Simulation summary

PET-OMAD-S (machine-learned potential) predicts that LaBi2GaBr3 (P4/mmm) (remark: doubtful: the cell and its end members may not have kept one structure) has an energy of mixing from La3GaBr3 and Bi3GaBr3 in the Pm-3m structure of -9.953 meV/atom.